LDA gives the 8-formula-unit perovskite SrTiO₃ cell containing 1 Sc and 1 Nb in place of Ti atoms (lowest-energy configuration found, zero stress, space group Cm, pseudocubic axes with a ≤ b ≤ c) (remark: the same calculation in r2SCAN+rVV10 missed its lab check; functionals give different space groups; the cell is polar, so this may be a frozen ferroelectric's response; omits the quantum motion that keeps real SrTiO3 non-polar) a soft-mode wavenumber along a of 128 1/cm, a frequency of the soft mode polarized along b of 24 1/cm, a soft TO mode frequency for E ∥ c of 24 1/cm, a relative weight of the soft mode in the phonon part of the permittivity (E ∥ a) of 0.18, a fraction of the b-axis ionic permittivity due to the soft mode of 0.82 and a soft-mode fraction of the ionic dielectric constant along c of 0.82. r²SCAN+rVV10 predicts that BaTiO₃ crystallized in a perovskite lattice ((111) film at +2% biaxial strain, space group Cm, pseudocubic axes a ≤ b ≤ c) (remark: this method missed its lab check; the cell is polar, so this may be a frozen ferroelectric's response; r2SCAN+rVV10 missed a lab check of how strain shifts anatase's soft mode) has a soft-mode wavenumber along a of 160 1/cm, a frequency of the soft mode polarized along b of 156 1/cm, a soft TO mode frequency for E ∥ c of 156 1/cm, a relative weight of the soft mode in the phonon part of the permittivity (E ∥ a) of 0.16, a fraction of the b-axis ionic permittivity due to the soft mode of 0.17 and a soft-mode fraction of the ionic dielectric constant along c of 0.18.